hexagonal CdS, palladium interstitial (Pdᵢ)
functional: HSE
r_min(Pd–S), charge state q = +2: 2.66 Å
r_min(Pd–S), charge state q = +1: 2.33 Å
r_min(Pd–S), charge state q = 0: 2.49 Å

1T-HfS₂ (space group P-3m1), palladium interstitial (Pdᵢ)
functional: HSE
r_min(Pd–S), charge state q = +2: 2.53 Å
r_min(Pd–S), charge state q = +1: 2.51 Å
r_min(Pd–S), charge state q = 0: 2.36 Å